DFT results

With HSE06, we obtain for CaMgAu2 in P4/mmm a DOS within ~0.4 eV of EF of 0.335 states/eV per atom.
With HSEsol, we obtain for Ta2NbRu6Pt3 in C2/m (at 6 GPa) a DOS within ~0.4 eV of EF of 0.454 states/eV per atom.
Calculations on trigonal Ni9CdIn2 in P-3m1, trigonal (fixed Pt9CdIn2 cell) with LDA yield a DOS within ~0.4 eV of EF of 1.752 states/eV per atom, a spin polarization near the Fermi level of -40.56 % and a maximum site-projected spin moment of 0.353 μ_B.
Calculations on tetragonal IrWO4 in I41md, tetragonal with TPSS yield a DOS within ~0.4 eV of EF of 0.453 states/eV per atom.
With HSE12s, we obtain for TaNi6Si4 in P-6m2 a DOS within ~0.4 eV of EF of 0.301 states/eV per atom.
With vdW-DF3-opt2, we obtain for monoclinic WTlOBr4 in C2/m, monoclinic a DOS within ~0.4 eV of EF of 0.588 states/eV per atom.
Calculations on LaAu2ZnSn in F222 with optB88-vdW yield a DOS within ~0.4 eV of EF of 0.520 states/eV per atom.
Calculations on trigonal Ni8LiCu3 in P-3m1, trigonal with r²SCAN+rVV10 yield a DOS within ~0.4 eV of EF of 0.912 states/eV per atom, a spin polarization near the Fermi level of -65.26 %, a maximum site-projected spin moment of 0.675 μ_B and an excess enthalpy over a mechanical mixture of P-3m1 Ni2Cu and P-3m1 Ni2Li of -15.95 meV/atom.
With HSEsol, we obtain for orthorhombic BaNiRuGe2 in F222, orthorhombic a DOS within ~0.4 eV of EF of 0.242 states/eV per atom.
With LDA, we obtain for tetragonal Ba4LiZn3Ge4 in I-42m, tetragonal a DOS within ~0.4 eV of EF of 0.366 states/eV per atom.
Calculations on MoH in P63/mmc with LDA yield a DOS within ~0.4 eV of EF of 0.478 states/eV per atom.
Calculations on AlB2-type MnB2 in P6/mmm (+1.5% uniaxial strain along [1-100]) with MS2 yield a DOS within ~0.4 eV of EF of 0.177 states/eV per atom and a maximum site-projected spin moment of 2.824 μ_B. As measured, unstrained MnB2 (P6/mmm) has an ordered moment of 2.6 μB (for Mn, 77 K).
Calculations on tetragonal VSn in I4/mmm, tetragonal with r²SCAN+SOC yield a DOS within ~0.4 eV of EF of 0.692 states/eV per atom.
With r2SCAN, we obtain for monoclinic MgZr2N in C2/m, monoclinic (remark: doubtful) a DOS within ~0.4 eV of EF of 0.555 states/eV per atom.
Calculations on LaMnCoGe2 in I-4m2 with PBEsol yield a DOS within ~0.4 eV of EF of 0.877 states/eV per atom, a spin polarization near the Fermi level of -17.04 %, a maximum zone-centre phonon frequency ω_max of the modelled cell of 293.2 1/cm, a maximum site-projected spin moment of 2.324 μ_B and an excess enthalpy over a mechanical mixture of I4/mmm LaMn2Ge2 and I4/mmm LaCo2Ge2 of 13.55 meV/atom.
Calculations on hexagonal Mo6As5P in P-62m, hexagonal with PBEsol yield a DOS within ~0.4 eV of EF of 0.451 states/eV per atom, an arithmetic mean of the Voigt and Reuss shear moduli of 118.5 GPa, an isotropic Young's modulus in the Voigt–Reuss–Hill (VRH) scheme of 298.8 GPa, a maximum zone-centre phonon frequency ω_max of the modelled cell of 375.0 1/cm, an excess enthalpy over a mechanical mixture of P-6m2 MoP and P-6m2 MoAs of 5.894 meV/atom and a Poisson's ratio from the Hill-averaged bulk and shear moduli of 0.260.